[DFT (PBEsol)] β-manganese monoboride, (001) surface, 4.1 Å thick (remark: doubtful): workfunction = 4.98 eV
[DFT (PBE)] Ti-Cu-Al compound TiCuAl4 in P4/nmm, #129, (100) surface, 8.1 Å thick: workfunction = 3.68 eV
[DFT (PBE)] Ca-Ag-Bi compound CaAg4Bi2 in R-3m, #166, (10-10) surface, 7.0 Å thick: workfunction = 3.90 eV
[DFT (LDA)] Mg-Cu-Al compound MgCuAl2 in Cmcm, #63, (001) surface, 7.1 Å thick: workfunction = 3.94 eV
[DFT (PBE)] Co-Fe compound CoFe in P2_1/m, #11, (010) surface, 4.0 Å thick: workfunction = 4.75 eV
[DFT (LDA)] α-argentic fluoride in Pbca, #61, two-dimensional crystal, 4 ML: workfunction = 7.13 eV
[PBE+D3(BJ)] HfVS4 in P2/m, sheet, 1 layer: workfunction = 5.84 eV
[DFT (PBEsol)] W-Mo compound WMo in C2/m, #12, (100) surface, 13.3 Å thick: workfunction = 4.73 eV